Simulation summary

GFN1-xTB (tight binding) run on Si₂GeC (P3m1, no. 156) finished: cell volume per atom = 17 Å³/atom
r2SCANh run on TlVO₃ (thallium metavanadate) (Pbcm, no. 57), (010) facet, 21.9 Å thick film finished: theoretical energy gap = 3.7 eV
DFT (PBE) run on In₂AlP₃ (P3m1, no. 156), neutral missing P atom (v_P) (next to 3 Al and 1 In), 24-atom supercell (remark: doubtful: the moment doesn't fit the electron count, so bands are partly filled on this k-mesh) finished: net spin magnetization integrated over the cell = 0.776 μB, maximum site-projected spin moment = 0.039 μB
DFT (PBE) run on SiGeO₄(110) (I4₁md, no. 109), 4.3 Å thick film finished: ionisation energy = 8.9 eV
revPBE+D3(BJ) run on BiSb3Se2Te4 (Cm), sheet, 2 layers finished: theoretical energy gap = 0.5 eV
MACE-MPA-0 (machine-learned potential) run on Ga₂PAs (Pm, no. 6) finished: formation energy from the elements = -0.4 eV/atom
DFT (PBEsol) run on NaO₂ (sodium superoxide), (010)-oriented film, thickness ~8 Å, C replacing the outermost O atoms finished: average distance from each atom to its closest neighbor = 1.579 angstrom, geometric thickness (center to center of the outermost atoms) = 6.580 angstrom, shortest interatomic distance between a substituted site and the remainder of the film = 1.182 angstrom
SevenNet-0 (machine-learned potential) run on RuCoSi₂ (P2₁, no. 4) finished: cell volume per atom = 12 Å³/atom
DFT (PBEsol) run on LaAuGe(11-20) (P6₃mc, no. 186), 9.0 Å thick film finished: theoretical energy gap = 0.0 eV
PET-OMat-S (machine-learned potential) run on Ag₄Bi₄Se₇S (R3m, no. 160) finished: G_Hill = 16.80 GPa, Hill-averaged Young's modulus = 45.73 GPa, ω_max(Γ) of the simulation cell = 181.3 cm-1, E_mix (ref. AgBiSe₂ and AgBiS₂, both R-3m) = 1.987 meV/atom, VRH Poisson's ratio = 0.361, polycrystalline P-wave velocity = 3.163 km s⁻¹
DFT (PBE) run on Ba₂YTaO₆ (barium yttrium tantalate) (Fm-3m, no. 225), Mo-for-Ta substitution (Mo_Ta), on 1 of 4 sublattice sites finished: unit-cell parameter a = 8.513 angstrom, ⟨d⟩ from the doped site to its 6 NNs = 1.992 angstrom, ΔV_atom/V_atom = -0.508 %
GFN1-xTB (tight binding) run on SnSi₆C₇ (R3m, no. 160) finished: C13 = 82.94 GPa, C33 = 428.4 GPa, C44 = 99.18 GPa
PET-OMat-S (machine-learned potential) run on Mg₂SnZn₃S₃Se₃ (P31m, no. 157), As-for-Se substitution (As_Se), on 1 of 9 sublattice sites finished: ΔE_sub = 1.3 eV
DFT (PBEsol) run on Co2InSb (C2/m), (100) surface, 6.0 Å film finished: electron work function = 4.3 eV
r2SCAN meta-GGA run on Be (beryllium) (P6₃/mmc, no. 194), (11-20) facet, 6.8 Å thick film finished: electron work function = 4.0 eV; vs measured: Be (P63/mmc): work function 5.08 eV
DFT (PBE) run on hcp lutetium(10-10), 9.1 Å thick film finished: average distance from each atom to its closest neighbor = 3.335 angstrom, film thickness measured between the outermost atomic centers = 6.901 angstrom, separation of the closest pair of atoms = 3.305 angstrom